[DFT-PBEsol] potassium iodide (KI) (#71), Te atom occupying an I lattice site (TeI), biaxial ε∥ = -2.25% on (110), doping level 1/16: total magnetization of the cell = 1 Bohr magnetons
[DFT-r2SCAN] lithium chromate (Li₂CrO₄) (#63), vanadium atom occupying a Cr lattice site, 12.5% V substitution: total magnetization of the cell = 1 Bohr magnetons, largest local spin magnetic moment μ_spin = 0.235 Bohr magnetons
[r2SCAN+D3(BJ)] ZrNI (R-3m), neutral N vacancy, 24-atom cell (remark: doubtful): total magnetization of the cell = 0.122 Bohr magnetons, largest local spin magnetic moment μ_spin = 0.014 Bohr magnetons
[LAK] n = 2 Ruddlesden–Popper Sr₃Ti₂O₇, N atom occupying an O lattice site (NO) (site 3 of 3), 7.14% N substitution: total magnetization of the cell = 1 Bohr magnetons, largest local spin magnetic moment μ_spin = 0.560 Bohr magnetons
[DFT-PBEsol] In₃P₂As (#156), neutral P vacancy defect (VP) (site 2 of 2), 24-site supercell (remark: doubtful: the moment doesn't fit the electron count, so bands are partly filled on this k-mesh): total magnetization of the cell = 0.756 Bohr magnetons, largest local spin magnetic moment μ_spin = 0.035 Bohr magnetons
[DFT-PBE] Y₃TaO₇ (#63), Zr atom occupying an Y lattice site (ZrY) (8-fold site), 16.7% Zr substitution: total magnetization of the cell = 0.999 Bohr magnetons, largest local spin magnetic moment μ_spin = 0.488 Bohr magnetons
[HSEsol] BTO (BaTiO₃) (#25), C atom occupying an O lattice site (CO) (site 1 of 3), doped with 16.7% carbon and biaxially strained by +1.5% in the (100) plane: total magnetization of the cell = 1.998 Bohr magnetons, largest local spin magnetic moment μ_spin = 0.766 Bohr magnetons
[DFT-HSE06] ScSbTe₃, Pb atom occupying a Sc lattice site (PbSc) in a sheet, substitution level 1/4 (remark: doubtful): total magnetization of the cell = 0.000 Bohr magnetons, largest local spin magnetic moment μ_spin = 0.000 Bohr magnetons
[r2SCAN+rVV10] GeSi₂N₄ (#11), C atom occupying a N lattice site (CN) (site 1 of 4), 12.5% C substitution (remark: doubtful): total magnetization of the cell = 0.111 Bohr magnetons, largest local spin magnetic moment μ_spin = 0.053 Bohr magnetons
[DFT-PBEsol] rocksalt cesium bromide (#225), neutral Br vacancy defect (VBr), 32-site supercell: total magnetization of the cell = 0.998 Bohr magnetons, largest local spin magnetic moment μ_spin = 0.010 Bohr magnetons
[PBEsol+U] Rb2NaFeF6 (Fm-3m), Ba substituting for Rb, 1 in 8: total magnetization of the cell = 19 Bohr magnetons, largest local spin magnetic moment μ_spin = 3.911 Bohr magnetons
[RPBE] wurtzite CdSe (P63mc), neutral Cd vacancy, 36-atom cell (remark: doubtful: the moment doesn't fit the electron count, so bands are partly filled on this k-mesh): total magnetization of the cell = 1.25 Bohr magnetons, largest local spin magnetic moment μ_spin = 0.256 Bohr magnetons
[r2SCAN+D3(BJ)] GaAlO₃ (#148), Zn atom occupying an Al lattice site (ZnAl), 25% Zn substitution: total magnetization of the cell = 1 Bohr magnetons, largest local spin magnetic moment μ_spin = 0.146 Bohr magnetons
[MS2] scheelite-type calcium molybdate, N atom occupying an O lattice site (NO), 12.5% N substitution: total magnetization of the cell = 1 Bohr magnetons, largest local spin magnetic moment μ_spin = 0.501 Bohr magnetons
[DFT-r2SCAN] NbVO₅ (#9), N atom occupying an O lattice site (N_{O}) (site 3 of 5), 5% N substitution: total magnetization of the cell = 1 Bohr magnetons, largest local spin magnetic moment μ_spin = 0.578 Bohr magnetons
[DFT (LDA)] TiSn₂Se₆ (#164), P atom occupying a Se lattice site (PSe) (site 3 of 3), substitution level 1/24 (remark: doubtful: the moment doesn't fit the electron count, so bands are partly filled on this k-mesh): total magnetization of the cell = 0.590 Bohr magnetons, largest local spin magnetic moment μ_spin = 0.179 Bohr magnetons
[DFT-HSE06] 2H-tungsten diselenide, As atom occupying a Se lattice site (AsSe), biaxial ε∥ = -0.5% on (0001), doping level 1/16 (remark: doubtful): total magnetization of the cell = 0.500 Bohr magnetons, largest local spin magnetic moment μ_spin = 0.075 Bohr magnetons
[DFT-r2SCAN] Mg7ZnO8 (P2/m), neutral Mg vacancy (site 2 of 5), 32-atom cell: total magnetization of the cell = 2 Bohr magnetons, largest local spin magnetic moment μ_spin = 0.278 Bohr magnetons
[DFT-HSE06] Al₂NP (#156), Si atom occupying a P lattice site (SiP), substitution level 1/9 (remark: doubtful): total magnetization of the cell = 0.250 Bohr magnetons, largest local spin magnetic moment μ_spin = 0.046 Bohr magnetons
[DFT (LDA)] Rb₃TaO₈ (#121), N atom occupying an O lattice site (NO) (site 1 of 2), substitution level 1/16: total magnetization of the cell = 1 Bohr magnetons, largest local spin magnetic moment μ_spin = 0.437 Bohr magnetons
[HSEsol] In₃GaAl₂P₆ (#156), Sn atom occupying a P lattice site (SnP) (site 4 of 6), 4.17% Sn substitution (remark: doubtful): total magnetization of the cell = 0.000 Bohr magnetons, largest local spin magnetic moment μ_spin = 0.000 Bohr magnetons
[DFT-PBEsol] ordered Hg₀.₂₅Zn₀.₇₅S (#115), Bi atom occupying a S lattice site (BiS) (next to 4 Zn), biaxially strained by +1.2% in the ordered crystal's own (001) plane, 1 out of 16 (remark: doubtful): total magnetization of the cell = 0.333 Bohr magnetons, largest local spin magnetic moment μ_spin = 0.056 Bohr magnetons
[DFT-PBEsol] cobalt fluoride (CoF₂) (#136), neutral F vacancy defect (VF), 24-atom simulation cell, -1.6% equibiaxial strain parallel to (001): total magnetization of the cell = 23 Bohr magnetons, largest local spin magnetic moment μ_spin = 2.502 Bohr magnetons
[vdW-DF] B₃Al₂P₅ (#8), Zn atom occupying an Al lattice site (ZnAl) (site 1 of 2), substitution level 1/6 (remark: doubtful): total magnetization of the cell = 0.000 Bohr magnetons, largest local spin magnetic moment μ_spin = 0.000 Bohr magnetons
[DFT-r2SCAN] TiSi2O6 (C222), N substituting for O (next to 2 Si), 16.7% N: total magnetization of the cell = 1 Bohr magnetons, largest local spin magnetic moment μ_spin = 0.545 Bohr magnetons
[PBEsol+D3] CdZn2Te3 (P3m1), In substituting for Zn (site 1 of 2), 1 in 8 (remark: doubtful): total magnetization of the cell = 0.486 Bohr magnetons, largest local spin magnetic moment μ_spin = 0.121 Bohr magnetons
[DFT-PBE] Hf2GeSiO8 (I-4), N substituting for O (next to 1 Ge), 12.5% N: total magnetization of the cell = 1 Bohr magnetons, largest local spin magnetic moment μ_spin = 0.523 Bohr magnetons
[r2SCAN+D3(BJ)] ordered Ge₀.₅Si₀.₅O₂ (#20), Sb atom occupying a Si lattice site (SbSi), substitution level 1/4: total magnetization of the cell = 1 Bohr magnetons, largest local spin magnetic moment μ_spin = 0.229 Bohr magnetons
[DFT-PBEsol] ordered Sn₁.₅Ge₀.₅SiN₄ (#6), neutral Si vacancy defect (VSi) (site 2 of 2), 28-site supercell (remark: doubtful: the moment doesn't fit the electron count, so bands are partly filled on this k-mesh): total magnetization of the cell = 2.5 Bohr magnetons, largest local spin magnetic moment μ_spin = 0.608 Bohr magnetons
[DFT-PBE] 2-manganese tetraphosphide, Ge atom occupying a P lattice site (GeP) (site 1 of 4), substitution level 1/24: total magnetization of the cell = 0.922 Bohr magnetons, largest local spin magnetic moment μ_spin = 0.265 Bohr magnetons
[DFT (LDA)] InGaN2 (Cm), neutral Ga vacancy (site 2 of 3), 36-atom cell: total magnetization of the cell = 2.924 Bohr magnetons, largest local spin magnetic moment μ_spin = 0.731 Bohr magnetons
[DFT-PBEsol] ordered Sn₀.₅Si₀.₅O₂ (#65), N atom occupying an O lattice site (NO) (3-fold site), substitution level 1/16: total magnetization of the cell = 1 Bohr magnetons, largest local spin magnetic moment μ_spin = 0.502 Bohr magnetons